| formula | symmetry | case | functional | result |
|---|---|---|---|---|
| Ga2AlP2As | I-4m2, tetragonal | 4 GPa | DFT-r2SCAN | unit-cell parameter a 3.858 angstrom; c-axis length 16.31 angstrom; ρ 4.150 g/cm^3; average nearest-neighbour interatomic distance 2.351 angstrom; minimum first-shell coordination distance d_min of As 2.396 angstrom; d_max from As to its first coordination shell 2.396 angstrom |
| SrPdCl4 | I4/mcm, tetragonal | - | HSEsol | elastic modulus C33 72.79 GPa; elastic modulus C44 14.57 GPa; highest zone-center phonon frequency of the computed cell 327.9 cm⁻¹; isotropic Poisson ratio (VRH) 0.331; polycrystalline longitudinal sound velocity 4.048 km s⁻¹; transverse elastic wave velocity in the polycrystal 2.036 km s⁻¹ |